Simulation summary

LDA run on HfO₅W (space group #51) finished: calculated HOMO-LUMO energy gap ΔE_HL = 0.132 eV
HSEsol run on Ge3Si (space group P-4m2), neutral Ge vacancy (next to 2 Ge and 2 Si), 32-atom cell (remark: doubtful: the moment doesn't fit the electron count, so bands are partly filled on this k-mesh) finished: calculated HOMO-LUMO energy gap ΔE_HL = 0.000 eV, total spin moment m_s of the cell = 0.516 Bohr magnetons, largest on-site spin moment = 0.072 Bohr magnetons
PBEsol run on CdHg₂Te₃ (space group #8) finished: calculated HOMO-LUMO energy gap ΔE_HL = 0.000 eV
HSE06 run on FO₂RbS (space group #11), H_O, with 25% hydrogen finished: calculated HOMO-LUMO energy gap ΔE_HL = 0.000 eV
PBE+D3(BJ) run on β-GaSe (space group #194), In_Ga, 1 of 16 replaced finished: calculated HOMO-LUMO energy gap ΔE_HL = 0.819 eV
PBEsol run on S₄Se₂Sn₃, P_S (site 2 of 4) in a sheet, 1 of 12 replaced finished: calculated HOMO-LUMO energy gap ΔE_HL = 0.000 eV
PBEsol+D3(BJ) run on Cs₂P₃ (space group #69), Sr_Cs (10-fold site), with 12.5% strontium finished: calculated HOMO-LUMO energy gap ΔE_HL = 0.000 eV
PW91 run on zinc-blende InSb (space group F-43m), Sn substituting for Sb, 1 in 16 finished: calculated HOMO-LUMO energy gap ΔE_HL = 0.000 eV
r²SCAN run on HgPbSTe (space group #160) finished: calculated HOMO-LUMO energy gap ΔE_HL = 0.000 eV
LDA run on NaBeAs (space group P63/mmc), Cd substituting for Na, 25% Cd finished: calculated HOMO-LUMO energy gap ΔE_HL = 0.000 eV
PBE run on InNi₂O₆Sb (space group #146) (remark: not the ground state) finished: calculated HOMO-LUMO energy gap ΔE_HL = 0.106 eV
HSE06 run on Sr3AsCl3 (space group Pm-3m), neutral H interstitial, 28-atom cell finished: calculated HOMO-LUMO energy gap ΔE_HL = 1.025 eV, total spin moment m_s of the cell = 1 Bohr magnetons, largest on-site spin moment = 0.152 Bohr magnetons